DFT results

Task: estimate the DSH result for BaNiO3 [P63mc] (+2.25% biaxial strain in the (0001) plane).
Answer: computed band gap 4.0 eV

Task: estimate the PBEsol+DMFT result for Hf3Zr3NiSb2 [P-62m].
Answer: computed band gap 0.0 eV